Simulation summary

Within r²SCAN, the 99Ru Mössbauer spectrum of Ru3Si5U2 (space group No. 15) is found to have a mean IS (vs. metallic Ru) of -0.20 mm/s. Within r²SCAN, PdRhTi2 (space group No. 123) is found to have a dip position in the reflection spectrum of 470 nm and a minimum reflectance of the dip of 47 %. Cd3Ga2Te6 (space group C2) was studied in r2SCAN with spin–orbit coupling, where its SOC-induced split-off energy of the valence band equals 0.77 eV, its spin-orbit-induced spin splitting in the valence band equals 22 meV, its linear spin-splitting coefficient for holes equals 0.29 eV Å, its spin splitting of the conduction band equals 0.00 meV and its spin-splitting coefficient α_CB equals 0.15 eV Å. Within r²SCAN, lanthanum gadolinium oxide (space group No. 62) is found to have an energy offset ΔE to the next same-spin valence band of 0.00 eV. RhSbSe (space group No. 29) was studied in r²SCAN, where its 11 component of the elastic stiffness tensor in Voigt notation equals 250 GPa, its 12 component of the elastic stiffness tensor in Voigt notation equals 58.0 GPa, its 13 component of the elastic stiffness tensor in Voigt notation equals 59.3 GPa, its 22 component of the elastic stiffness tensor in Voigt notation equals 253 GPa, its 23 component of the elastic stiffness tensor in Voigt notation equals 56.8 GPa and its 33 component of the elastic stiffness tensor in Voigt notation equals 252 GPa. Within r²SCAN, TaTiW4 (space group No. 65) is found to have a mean Bader effective charge Q_B of Ti of 1.28 e, a mean Bader effective charge Q_B of Ta of 0.55 e and a mean Bader effective charge Q_B of W of -0.46 e. Within r²SCAN, K3CuF6 (space group P-1) is found to have a magnetic moment of 0.0 μB per atom. Within r2SCAN+rVV10, C15H8FNO2 (space group No. 2) is found to have a formation energy from the elements of -0.2 eV/atom. dibasic lead sulfate (space group No. 63) was studied in r2SCAN+rVV10, where its principal component of the electric field gradient at the sulfur site equals 1.97 ×10²¹ V/m², its EFG asymmetry (S) equals 0.94, its magnitude of C_Q(S) equals 3.30 MHz and its maximum sulfur nuclear quadrupole resonance (NQR) frequency equals 1.88 MHz. Pt8Si (space group No. 139) was studied in r²SCAN, where its V/N equals 15 Å^3/atom. silver trifluoride (space group No. 204) was studied in r²SCAN, where its bulk modulus B equals 19 GPa. Within r2SCAN+rVV10, AgCaNSr2 (space group No. 123) is found to have an imaginary part of the dielectric constant due to interband transitions at 0.5 eV of 33, an imaginary part of the dielectric constant due to interband transitions at 0.75 eV of 9.0, an imaginary part of the dielectric constant due to interband transitions at 1 eV of 4.6, an imaginary part of the dielectric constant due to interband transitions at 1.25 eV of 3.0, an imaginary part of the dielectric constant due to interband transitions at 1.5 eV of 2.5 and an imaginary part of the dielectric constant due to interband transitions at 2 eV of 3.8.